Q: What does rev-vdW-DF2 give for Ir(acac)3 adsorbed on Al/Ir-terminated IrAl(110) (acac: acetylacetonate)?
A: The adsorption-induced change in zero-point energy is -0.02 eV, the total net Bader charge summed over the adsorbate atoms is -0.66 e, the ΔWF on adsorption, 1.79 nm² per adsorbate is -0.98 eV and the ω_max of the adsorbate (harmonic) is 3111 cm-1.

Q: What does rev-vdW-DF2 give for cyclo[C(CH2CH3)(SiCl3)CHCHCHCH] adsorbed on Ni/Si-terminated NiSi(010) (axes b < a < c)?
A: The adsorption-induced change in zero-point energy is 0.01 eV, the total net Bader charge summed over the adsorbate atoms is -1.27 e, the ΔWF on adsorption, 1.73 nm² per adsorbate is -0.10 eV and the ω_max of the adsorbate (harmonic) is 3087 cm-1.

Task: estimate the rev-vdW-DF2 result for SiO adsorbed on the Ir(211) surface.
Answer: adsorption-induced change in zero-point energy 0.06 eV, total net Bader charge summed over the adsorbate atoms 0.39 e, ΔWF on adsorption, 1.09 nm² per adsorbate 0.19 eV and ω_max of the adsorbate (harmonic) 869 cm-1

Q: What does rev-vdW-DF2 give for Co(iPr-dad)2 adsorbed on Co/Si-terminated CoSi(100) (iPr-dad: 1,4-diisopropyl-1,4-diazabutadiene) (remark: an adsorbed state has a lower form, perhaps behind a barrier)?
A: The adsorption-induced change in zero-point energy is 0.02 eV, the total net Bader charge summed over the adsorbate atoms is -0.36 e, the ΔWF on adsorption, 1.56 nm² per adsorbate is -1.35 eV and the ω_max of the adsorbate (harmonic) is 3103 cm-1.

Task: estimate the rev-vdW-DF2 result for Al(N(CH3)2)2Cl adsorbed on Al/Sc-terminated Al3Sc(111).
Answer: adsorption-induced change in zero-point energy 0.04 eV, total net Bader charge summed over the adsorbate atoms -0.71 e, ΔWF on adsorption, 1.16 nm² per adsorbate -0.26 eV and ω_max of the adsorbate (harmonic) 3031 cm-1

Q: What does rev-vdW-DF2 give for CH3CCH adsorbed on Ru/Si-terminated CsCl-type RuSi(110)?
A: The adsorption-induced change in zero-point energy is 0.07 eV, the total net Bader charge summed over the adsorbate atoms is -0.92 e, the ΔWF on adsorption, 0.97 nm² per adsorbate is -0.49 eV and the ω_max of the adsorbate (harmonic) is 3003 cm-1.

Task: estimate the rev-vdW-DF2 result for adsorbed HCN on Si–Ti-terminated C54-TiSi2(131) (lattice constants ordered a < b < c) (remark: the surface itself rearranges).
Answer: adsorption-induced change in zero-point energy 0.07 eV, total net Bader charge summed over the adsorbate atoms -1.58 e, ΔWF on adsorption, 1.11 nm² per adsorbate 0.00 eV and ω_max of the adsorbate (harmonic) 3004 cm-1

Task: estimate the rev-vdW-DF2 result for Al(N(CH3)2)2I on the Al termination of Al3Ta(110).
Answer: adsorption-induced change in zero-point energy 0.05 eV, total net Bader charge summed over the adsorbate atoms -0.90 e, ΔWF on adsorption, 1.4 nm² per adsorbate -0.29 eV and ω_max of the adsorbate (harmonic) 3012 cm-1

Task: estimate the rev-vdW-DF2 result for C2H2/NbSi2(10-12) (Si-terminated).
Answer: adsorption-induced change in zero-point energy 0.1 eV, total net Bader charge summed over the adsorbate atoms -1.63 e, ΔWF on adsorption, 1.53 nm² per adsorbate -0.22 eV and ω_max of the adsorbate (harmonic) 3030 cm-1

Task: estimate the rev-vdW-DF2 result for Ni(iPr-dad)2 adsorbed on Si-terminated NiSi2(111) (iPr-dad: 1,4-diisopropyl-1,4-diazabutadiene).
Answer: adsorption-induced change in zero-point energy 0.01 eV, total net Bader charge summed over the adsorbate atoms 0.05 e, ΔWF on adsorption, 1.54 nm² per adsorbate -1.25 eV and ω_max of the adsorbate (harmonic) 3088 cm-1

Task: estimate the rev-vdW-DF2 result for AlI3 adsorbed on the Cu(111) surface.
Answer: adsorption-induced change in zero-point energy 0 eV, total net Bader charge summed over the adsorbate atoms 0.13 e, ΔWF on adsorption, 0.9 nm² per adsorbate -0.04 eV and ω_max of the adsorbate (harmonic) 383 cm-1

Q: What does rev-vdW-DF2 give for AlH(CH3)Cl adsorbed on Al-terminated RuAl(100)?
A: The adsorption-induced change in zero-point energy is 0.05 eV, the total net Bader charge summed over the adsorbate atoms is -0.40 e, the ΔWF on adsorption, 1.07 nm² per adsorbate is 0.43 eV and the ω_max of the adsorbate (harmonic) is 2999 cm-1.

Q: What does rev-vdW-DF2 give for SiI3N(CH3)2(ads) on TiSi(210) (Si-term., b < c < a)?
A: The adsorption-induced change in zero-point energy is 0.01 eV, the total net Bader charge summed over the adsorbate atoms is -0.17 e, the ΔWF on adsorption, 0.97 nm² per adsorbate is -0.47 eV and the ω_max of the adsorbate (harmonic) is 3024 cm-1.

Q: What does rev-vdW-DF2 give for surface-bound Cl atom on Si-terminated Mo3Si(110)?
A: The adsorption-induced change in zero-point energy is 0.03 eV, the total net Bader charge summed over the adsorbate atoms is -0.67 e, the ΔWF on adsorption, 1.35 nm² per adsorbate is 0.14 eV and the ω_max of the adsorbate (harmonic) is 233 cm-1.

Q: What does rev-vdW-DF2 give for HCN_ad on N-term. ε-TaN(10-11)?
A: The adsorption-induced change in zero-point energy is 0.07 eV, the total net Bader charge summed over the adsorbate atoms is -1.60 e, the ΔWF on adsorption, 1.12 nm² per adsorbate is 0.05 eV and the ω_max of the adsorbate (harmonic) is 2900 cm-1.

Task: estimate the rev-vdW-DF2 result for TiCl3 on Al-terminated γ-TiAl(110).
Answer: adsorption-induced change in zero-point energy 0.02 eV, total net Bader charge summed over the adsorbate atoms -1.11 e, ΔWF on adsorption, 1.37 nm² per adsorbate 0.32 eV and ω_max of the adsorbate (harmonic) 341 cm-1

Task: estimate the rev-vdW-DF2 result for atomic I adsorbed on Si-terminated hexagonal MoSi2(10-11) (remark: the surface itself rearranges).
Answer: adsorption-induced change in zero-point energy 0.02 eV, total net Bader charge summed over the adsorbate atoms -0.37 e, ΔWF on adsorption, 1.07 nm² per adsorbate -0.22 eV and ω_max of the adsorbate (harmonic) 115 cm-1

Task: estimate the rev-vdW-DF2 result for chlorine adatom on the (110) face of CoSi2 with both cobalt and silicon in the terminating layer.
Answer: adsorption-induced change in zero-point energy 0.03 eV, total net Bader charge summed over the adsorbate atoms -0.64 e, ΔWF on adsorption, 1.21 nm² per adsorbate 0.02 eV and ω_max of the adsorbate (harmonic) 253 cm-1

Task: estimate the rev-vdW-DF2 result for HCN(ads) on NiAl(110) with Al/Ni termination.
Answer: adsorption-induced change in zero-point energy 0.05 eV, total net Bader charge summed over the adsorbate atoms -1.54 e, ΔWF on adsorption, 0.94 nm² per adsorbate -0.24 eV and ω_max of the adsorbate (harmonic) 2913 cm-1

Q: What does rev-vdW-DF2 give for WO2Cl2 adsorbed on the W(110) surface (remark: a pose with a barely broken bond is lower; some starts fell apart, so it may be short-lived)?
A: The adsorption-induced change in zero-point energy is 0 eV, the total net Bader charge summed over the adsorbate atoms is -1.71 e, the ΔWF on adsorption, 1.14 nm² per adsorbate is -0.05 eV and the ω_max of the adsorbate (harmonic) is 676 cm-1.

Q: What does rev-vdW-DF2 give for C2H6 adsorbed on Si-terminated ZrSi2(021) (axes c < a < b)?
A: The adsorption-induced change in zero-point energy is 0.01 eV, the total net Bader charge summed over the adsorbate atoms is -0.04 e, the ΔWF on adsorption, 0.92 nm² per adsorbate is -0.12 eV and the ω_max of the adsorbate (harmonic) is 3008 cm-1.

Task: estimate the rev-vdW-DF2 result for Br_ad on Mo(321).
Answer: adsorption-induced change in zero-point energy 0.02 eV, total net Bader charge summed over the adsorbate atoms -0.52 e, ΔWF on adsorption, 1.11 nm² per adsorbate 0.14 eV and ω_max of the adsorbate (harmonic) 172 cm-1

Q: What does rev-vdW-DF2 give for SiI3OC(CH3)(CHC(CH3)(O)) adsorbed on Si-terminated MnP-type RhSi(011) (axes b < a < c) (remark: a lower, chelated state may have been missed)?
A: The adsorption-induced change in zero-point energy is -0.01 eV, the total net Bader charge summed over the adsorbate atoms is -1.27 e, the ΔWF on adsorption, 1.58 nm² per adsorbate is -0.35 eV and the ω_max of the adsorbate (harmonic) is 3081 cm-1.

Task: estimate the rev-vdW-DF2 result for CH3/Mo5Si3(110) (Si-terminated).
Answer: adsorption-induced change in zero-point energy 0.14 eV, total net Bader charge summed over the adsorbate atoms -0.40 e, ΔWF on adsorption, 1.01 nm² per adsorbate -0.21 eV and ω_max of the adsorbate (harmonic) 3021 cm-1